Calculated properties

* surface reaction RuHOF3(ads) + H(ads) → RuOF3(ads) + H2(ads) on Ru(0001): harmonic transition-state theory on rev-vdW-DF2 (remark: this method missed its lab check on barriers; further bonds break past the saddle) 200 °C forward rate constant per site at unit coverages, log10(k/s⁻¹) 5.3, 300 °C forward rate constant per site at unit coverages, log10(k/s⁻¹) 6.9, 400 °C forward rate constant per site at unit coverages, log10(k/s⁻¹) 8.1, log10 of the reverse rate constant in s⁻¹ at 300 °C, per site at unit coverages 8.6
* reaction Ir(CH2CHCHCH2)(Cp)* → Ir(CH2CHCHCH2)* + (Cp)* on Ir(211): harmonic transition-state theory on rev-vdW-DF2 (remark: this method missed its lab check on barriers; the saddle has no imaginary mode on a rigid slab; the barrier may be far too high, as the path may not begin at the reactant's lowest pose; DFT didn't follow the whole path) base-10 logarithm of the forward reaction rate constant in s⁻¹ at 200 °C 3.8, base-10 logarithm of the forward reaction rate constant in s⁻¹ at 300 °C 5.4, base-10 logarithm of the forward reaction rate constant in s⁻¹ at 400 °C 6.5, log10 of the reverse rate constant in s⁻¹ at 300 °C, per site at unit coverages -10.8, log10 of the reaction probability per incident gas molecule at 300 °C 0.0
* the reaction Mo(C6H6)* + O* → Mo(cyclo[CCHCHCHCHCH])* + OH* on Mo(111): harmonic transition-state theory on optB88-vdW//rev-vdW-DF2 (remark: the same calculation in rev-vdW-DF2 missed its lab check on barriers) 200 °C forward rate constant per site at unit coverages, log10(k/s⁻¹) -0.5, 300 °C forward rate constant per site at unit coverages, log10(k/s⁻¹) 1.7, 400 °C forward rate constant per site at unit coverages, log10(k/s⁻¹) 3.3, log10 of the reverse rate constant in s⁻¹ at 300 °C, per site at unit coverages 6.3
* conversion of the ring species cyclo[CH2CH2CH2CHCH]* to cyclo[CH2CH2CHCHCH]* with release of H* onto Rh(211): harmonic transition-state theory on RPBE//rev-vdW-DF2 base-10 logarithm of the forward reaction rate constant in s⁻¹ at 200 °C 10.7, base-10 logarithm of the forward reaction rate constant in s⁻¹ at 300 °C 11.1, base-10 logarithm of the forward reaction rate constant in s⁻¹ at 400 °C 11.5, log10 of the reverse rate constant in s⁻¹ at 300 °C, per site at unit coverages 7.5, log10 of the reaction probability per incident gas molecule at 300 °C -0.4